Simulation summary

Task: estimate the M06-2X result for rhombohedral ordered HgSe0.25Te0.75 in No. 160.
Answer: calculated smallest direct gap 1.896 eV